Computed values

an NbOI2-type monolayer of NbOBr2, at +2% strain along the metal-oxygen chain axis with the other axis held, uniform polarization reversal at fixed lattice, s is the path length over all atoms
functional: r²SCAN+rVV10
remark: not checked against measurements
energy relative to the start at s = 0.07 Å: 5.9 meV per 8-atom cell
energy relative to the start at s = 0.13 Å: 38.5 meV per 8-atom cell
energy relative to the start at s = 0.21 Å: 76.1 meV per 8-atom cell
energy relative to the start at s = 0.3 Å: 34.4 meV per 8-atom cell
energy relative to the start at s = 0.4 Å: 15.9 meV per 8-atom cell